[LAK on r2SCAN geometries] amorphous In-Ga-Zn oxide (In:Ga:Zn = 1:3:2), Zn atom (bonded to 4 O at 1.87 to 2.06 Å), defect-free, quenched sample 3 (remark: such values missed their lab check; a learned potential made the glass): ⁶⁷Zn quadrupolar coupling constant C_Q = 27.1 MHz